Simulation summary

- monoclinic Pb₂CoTeO₆ [No. 14]: r²SCAN+U K0 137 GPa
- monoclinic Ti₂O₂N [No. 12], wavelength: 555, thickness: 200: PBEsol, for the best-conducting or the mean polarisation lowest plasmon energy for the most conductive or the average polarisation 1.84 eV